Compound & Symmetry & System & Theory & Remark & Result \\
\hline
F solute at the Σ17 (530)[001] symmetrical tilt GB in bcc W & - & area per solute atom of 0.88 nm² & r2SCAN meta-GGA & only its sign was checked against measurements; a lower, rearranged form isn't counted & change in Griffith work of interfacial separation per solute atom (Rice-Wang, negative if embrittling), solute kept at the site where cleavage finds it -3.02 eV; solute-induced change in work of separation, without solute migration to a more stable surface site -0.55 J/m2 \\
zircon-type hafnium silicate & - & O monovacancy paired with an O monovacancy, net charge +2 e & r2SCAN meta-GGA & such values missed their lab check & initial-state O 1s core-level binding energy shift relative to the pristine crystal, averaged over 2 atoms at 2.5 Å from the defect center (lower value of 2 inequivalent site types at that distance) 0.76 eV; O 1s BE(defective) − BE(pristine), initial state only, 2-atom mean for the higher-valued of 2 kinds of site at 2.5 Å from the defect centre 0.90 eV; O 1s core-electron binding energy shift ΔCEBE referenced to defect-free bulk (initial-state model, mean of 2 atoms at a distance of 3.0 Å from the defect centre) 1.04 eV; O 1s core-electron binding energy shift ΔCEBE referenced to defect-free bulk (initial-state model, mean of 4 atoms at a distance of 3.7 Å from the defect centre) 0.79 eV; initial-state O 1s core-level binding energy shift relative to the pristine crystal, averaged over 2 atoms at 4.0 Å from the defect center (lower value of 2 inequivalent site types at that distance) 0.54 eV; O 1s BE(defective) − BE(pristine), initial state only, 2-atom mean for the higher-valued of 2 kinds of site at 4.0 Å from the defect centre 0.85 eV \\
4H-silicon carbide & - & P substituting for C paired with Mg substituting for Si, 4H polytype, charge 0, Cs but nearly C3v symmetry, local vibrational mode: the 2nd highest of 4, in a phonon gap & HSE06 at r2SCAN's lattice & its lab check passed, but had no case like this & wave number within the harmonic approximation 721 cm⁻¹ \\
diamond (carbon) & - & substitutional Mg impurity, net charge: +1, number of unpaired electrons: 3 & PBEsol (partly with r2SCAN force constants) + T-matrix & not checked against measurements; leaves out scattering by the defect's spin or reorientation; from a small supercell, whose images affect the defect strongly & ν_res, lowest resonant scattering frequency of phonons, sharp or broad, from phase shifts 6.1 THz \\
reactant-side complex of the gas-phase abstraction Sc(N(CH3)2)3 + NH2 = Sc(CH3NCH2)(N(CH3)2)2 + NH3 & - & doublet spin state & PBE0-D3(BJ)//ωB97X-D3(BJ) & not checked against measurements & H − H(separated reactants) at 298 K -192.3 kJ mol⁻¹ \\
corundum (alumina) & - & Mg substituting for Al paired with Ge substituting for Al, charge -1, spin 1/2, about C3 symmetry, nucleus: Ge with 6 O at 2.02 to 2.04 Å, part of the defect and with the most spin & r2SCAN on HSE06 geometries & this charge is never the stable one; the isotropic part lacks core polarization & ⁷³Ge Fermi contact hyperfine interaction -1545 MHz; ⁷³Ge dipolar hyperfine constant T (A∥ = a_iso + 2T) -2.56 MHz \\
wurtzite-structure AlN containing 12.5 at.% strontium and 12.5 at.% hafnium relative to total cations & - & single-domain, fully relaxed Al36Sr6Hf6N48 supercell, one special quasi-random structure & GGA-PBEsol & the same calculation in r2SCAN+rVV10 missed its lab check & piezo coefficient d33 9.7 pm/V; piezo coefficient d31 -4.2 pm/V; piezo coefficient d15 -4.7 pm/V; substrate-clamped piezoelectric response d33,f along c 5.98 pm/V \\
amorphous Ga-Zn oxide (Ga:Zn = 1:2) & - & Ga atom (bonded to 4 O; 3.30 Å from the defect) at an O vacancy holding two H (charge 0; as two H on metals; the missing O was bonded to 2 Ga and 1 Zn; nearest metals Zn at 1.7 Å, Ga at 2.3 Å, Ga at 2.3 Å, Zn at 3.4 Å and Ga at 3.4 Å) & HSE06 on r2SCAN geometries & such values missed their lab check; a learned potential made the glass & ⁷¹Ga QCC (C_Q) 11.0 MHz \\
β-Si3N4(0001) with 6.0 NH2 and 6.0 NH per nm² & - & etch step (*N)2(*NH)Si(CH3) + HCl(g) → (*N)2(*NH)SiCl + CH4(g) (HCl replacing CH3), 1.50 nm² cell & r2SCAN+rVV10 & a proton is already shared or passed in the adsorbed state; the saddle may be that of another motion & zero-point contribution to the activation barrier measured from the adsorbed reactant -0.06 eV \\
magnesium oxide & Fm-3m & N substituting for O, total spin moment of 1 μB in the +2 charge state and 2 μB in the +1 charge state & HSE06 hybrid DFT & one charge is never the lowest (negative U); a lower electronic state was found; such energies were too low in their lab check & vertical emission energy for radiative electron capture at charge state +2 0.78 eV; E_opt (vertical), hole photoionization to the valence band from charge +2 5.76 eV \\
an isolated pair of neutral Hf and Hg atoms & - & lowest electronic state found, spin-unrestricted & scalar-relativistic r2SCAN & - & net number of unpaired spins at a separation of 0.45 Å 2; net number of unpaired spins at a separation of 0.5 Å 2; net number of unpaired spins at a separation of 0.6 Å 2; net number of unpaired spins at a separation of 0.7 Å 2; net number of unpaired spins at a separation of 0.8 Å 2; net number of unpaired spins at a separation of 0.9 Å 4 \\
Li atom inserted into amorphous HfAl2O5 & - & εF = Eg/2, referenced to the VBM & PBEsol on r2SCAN geometries & not checked against measurements; a learned potential made the glass & charge state with the lowest formation energy 1 e \\
bare tetragonal SrTiO3(001), SrO-ended & - & ordered monolayer of the sulfonic acid C18H38O3S (R-SO3H → RSO3* + H*, R = octadecyl, H* on a surface anion), 2.2 molecules per square nanometre, with 2 in the computational cell & BEEF-vdW on rev-vdW-DF2 geometries & not checked against measurements & monolayer formation energy per molecule from the uncoated substrate and the vapor (negative values favorable) -4.11 eV \\
a parallel bilayer of CdI2 in AbC CaB stacking & - & sites lettered from the bottom, anions in capitals & optB86b-vdW & not checked against measurements; sensitive to the choice of valence shells & relative energy with respect to AbC AbC stacking 80.55 meV per unit cell; interlayer distance between facing atomic planes 4.127 angstrom \\
a Si dangling bond (backed by two C and one N) near the interface of nitrided SiO2 on 4H-SiC(11-20) & - & 0.6 Å into the 4H-SiC from interface 1, total charge 0, reaction: Si• + H2O → Si-OH + H & LC-ωPBE & one path at one site in one model; the bonds that change differ from those named; the reactants have a lower arrangement; not checked against measurements & energy barrier from the initial state to the transition state 1.04 eV; total-energy change from initial to final state -0.28 eV \\
NbB2 & P6/mmm & O migration by the interstitial mechanism, at the highest saddle for diffusion in three dimensions, O next to 2 B and 3 Nb & r2SCAN meta-GGA & the real crystal is probably full of vacancies, unlike this ideal one & Bader charge on O -1.30 e; volume of the O atom's Bader basin 7.6 Å³ \\
amorphous In-Ga-O with In:Ga = 1:1 & - & Ga atom (neighbours O at 1.81, 1.82 and 1.87 Å; H at 1.67 Å; nearest metal Ga at 3.01 Å; 1.67 Å from the defect) at interstitial H (charge -1; as H on metal; nearest metals Ga at 1.7 Å, In at 1.8 Å, Ga at 2.7 Å, In at 3.1 Å and Ga at 3.3 Å) & HSE06 ΔSCF on r2SCAN geometries & not checked against measurements; a learned potential made the glass; usually not the lowest form at this charge; includes a lasting rearrangement of the glass; without the cell's charged background, about 0.2 eV higher per unit of positive charge & ΔBE(Ga 2p) relative to the Ga mean in the defect-free film -0.02 eV \\
diamond cubic Si & Fd-3m & Ga on Si's site next to interstitial Mn, charge +1, spin 5/2, about C3v symmetry, nucleus: Si with 4 Si at 2.34 to 2.42 Å and 1 Mn at 2.52 Å, 2.52 Å from the atom with the most spin, mean of 3 alike & HSE06 hybrid DFT & - & net unpaired spin inside the atomic Voronoi polyhedron 0.045 electrons; s-orbital spin population in the atom's PAW sphere -0.002 electrons; p-orbital spin population in the atom's PAW sphere 0.010 electrons; d-orbital spin population in the atom's PAW sphere 0.005 electrons \\
bare GaAs(110) & - & Ga atom (in C4H10Ga; bonded to 2 C, and to 2 As of the surface) of reacted GaEt3 (split into C4H10Ga (on As) and C2H5 (on Ga)), coverage 0.74 per nm² & PBEsol ΔSCF on r2SCAN+rVV10 geometries & its lab check passed, but had no case like this; its calibration, in a metal, may not carry over; other products may be lower & BE(Ga 2p3/2) relative to E_vac of the surface prior to adsorption (single-line experimental calibration) 1121.63 eV \\
amorphous InGaZnO4 (cooled at 3 K/ps) & - & O atom (neighbours Ga at 1.89 Å (which has 5 O), Zn at 2.05 Å (4 O), Zn at 2.10 Å (5 O), In at 2.19 Å (4 O)), defect-free, quenched sample 7, 1 eV broadening, energy scale calibrated to ZnO's measured peak & LAK with a full core hole on r2SCAN geometries & such values missed their lab check; a learned potential made the glass & O K-edge absorption onset at a cross section of 0.25 Mb 531.59 eV; normalized first moment of the O K-edge XAS spectrum over 528–548 eV 538.50 eV; oxygen K-edge absorption peak energy (1st of 2 peaks) 534.8 eV; energy of the 2nd of 2 peaks in the O K-edge XANES 542.7 eV \\
F diffusion along the Σ3 (111)[1-10] symmetric tilt grain boundary in fcc Rh & - & - & r2SCAN meta-GGA & this method missed its lab check & activation energy for diffusion along [1-10] (including any defect formation energy) 2.31 eV; activation energy for diffusion along [11-2] (including any defect formation energy) 2.31 eV; activation energy in the easiest direction minus the bulk value -0.15 eV; lowest grain-boundary diffusion activation energy relative to bulk, including the segregation energy -0.31 eV \\
TiSi & Pnma & dissolved Al, rich limits set by the pure elements or spontaneous vacancies, ignoring other compounds & optB86b-vdW on r2SCAN geometries & not checked against measurements & activation energy for interstitial diffusion at equilibrium under Ti-rich conditions, referenced to the most stable site 6.88 eV; activation energy for interstitial diffusion at equilibrium under Si-rich conditions, referenced to the most stable site 5.33 eV \\
O at an interstitial site in amorphous In-Ga-Zn oxide (In:Ga:Zn = 1:1:4 at. ratio) & - & site whose q = 0 optimized structure is a peroxide, cation distances 2.00 Å (Zn) and 2.20 Å (In) for one O, 1.97 and 1.99 Å (both Zn) for the other & r2SCAN meta-GGA & a learned potential made the glass; not checked against measurements, and a related check on crystals missed; a single hole may be bound too weakly; one site in one model; includes a lasting rearrangement of the glass; a lower form of another sort isn't counted & E_CBM - E(0/-1) 0.65 eV; E_CBM - E(-1/-2) 0.94 eV; E(0/-1) - E_VBM 0.60 eV; E(-1/-2) - E_VBM 0.31 eV \\
α-cristobalite SiO2(101) with 4.9 F per nm², then modified (added HF: 3.7 per nm²) & - & recoil ejection of SiF2(OH) from the surface, kick along the outward normal to the group SiF2(OH) as a whole, which has 1 Si-O bond to the surface and whose Si lies 1.03 Å below the highest atom, 1.63 nm² cell at 0 K & r2SCAN+rVV10 on r2SCAN geometries & not checked against measurements & ΔE for removal of neutral SiF2(OH) to infinity (all atoms frozen) 6.95 eV \\
initially bare VN(100), after replacing 6.0 N per nm² by 3 Cl each & - & 0.67 nm² cell & r2SCAN+rVV10 & a rebuilt layer, which a real surface needn't reach; from a provisional projection; its electronic state is in doubt & mean ICOHP of the intact V–N back bonds before modification, for surface V bonded to 1 Cl of the added atoms -3.16 eV; bond-averaged ICOHP for intact back bonds from surface V with 1 added Cl to neighboring N, after modification -3.20 eV \\
amorphous In-Zn-O with In:Zn = 1:1 & - & In atom (bonded to 6 O; 2.73 Å from the defect) at an O vacancy with one H 2.2 Å away (charge -1; as H on metal; the missing O was bonded to 2 In and 1 Zn; the metals nearest to the vacant site are In at 1.6 Å, In at 1.8 Å, Zn at 2.3 Å, In at 3.2 Å and In at 3.3 Å) & r2SCAN meta-GGA & such values missed their lab check, which had only other elements; a learned potential made the glass; the structure isn't a minimum in HSE06; it may ionize in a larger cell; metals trap two of the electrons, and in HSE06 such forms are almost never as stable as charge +1 & ¹¹⁵In quadrupole coupling C_Q (eQV_zz/h) 101 MHz; ηQ 0.71 \\
a single Ir adatom at a close-packed step of Pt(100) & - & - & transition-state theory on PBEsol with r2SCAN+rVV10's prefactor & the same calculation in r2SCAN+rVV10 missed its lab check on barriers; the adatom is metastable, as it's lower once it enters or rearranges the surface; functionals disagree on its spin & rate constant k(25 °C) per path for terrace hops 1e-12 s⁻¹; rate constant k(100 °C) per path for terrace hops 8e-08 s⁻¹; rate constant k(250 °C) per path for terrace hops 0.031 s⁻¹; rate constant k(400 °C) per path for terrace hops 38 s⁻¹ \\
amorphous In-Ga-Zn oxide (In:Ga:Zn = 10:1:1) & - & In atom (with a share of the trapped electrons; neighbours O at 2.12, 2.12, 2.23 and 2.23 Å; nearest metal In at 2.88 Å; 3.61 Å from the defect) at an O vacancy (charge 0; the missing O was bonded to 3 In; nearest metals In at 2.1 Å, In at 2.2 Å, In at 2.8 Å, In at 3.6 Å and In at 3.6 Å) & LAK on r2SCAN geometries & such values missed their lab check, which had only other elements; a learned potential made the glass; it may ionize in a larger cell; includes a lasting rearrangement of the glass & ¹¹⁵In quadrupole coupling C_Q (eQV_zz/h) 243 MHz; ηQ 0.64 \\
polar orthorhombic (Pca21) Hf0.5Zr0.5O2 with Na on 6.25% of the cation sites and compensating vacancies on 4.69% of the O sites & - & zero pressure, one Hf15Zr15Na2O61 SQS & r2SCAN meta-GGA & not checked against measurements & Hill-averaged bulk modulus 191 GPa; polycrystalline shear modulus in the Hill approximation 82 GPa \\
interstitial N atom in the vicinity of the a-Al2O3/a-InGaZnO4 interface & - & 1.1 Å into the amorphous InGaZnO4 from interface 1, bonded to 1 Ga + 2 O at charge +3, bonded to 1 Al + 1 Ga + 1 O + 1 Zn at charge -1 & TASK & one site in one model; the same calculation in HSE06 missed its lab check & effective correlation energy U (negative for negative-U behavior), charge state +1 0.47 eV; effective correlation energy U (negative for negative-U behavior), charge state 0 0.55 eV \\
MoP & P-6m2 & In migration by the vacancy mechanism, on P's site, paired with a vacancy of P, rich limits set by the pure elements or spontaneous vacancies, ignoring other compounds & PBEsol on r2SCAN geometries & the same calculation in r2SCAN missed its lab check; diffusion in real samples may be far faster & Ea for diffusion, equilibrium cv, Mo-rich 3.57 eV; Ea for diffusion, equilibrium cv, P-rich 5.09 eV \\
the aqueous cleavage of the Ge-O bond of Ge(OH)-OGeOH (a cluster model of GeO) by HF2⁻ & - & 3 further explicit waters, etchant at 1 mol/L, associative path & r2SCAN-D4/SMD//B3LYP-D4 & this method missed its lab check; the change with temperature is unreliable & log10 k (Eyring, per bond, k in s⁻¹, 80 °C, 1 M etchant) 4.0 \\